ωB97X gives Mg2CdZnTe4 (R3m) a calculated widest gap near the Fermi level of 6.281 eV and a calculated gap between filled and empty levels of 6.281 eV.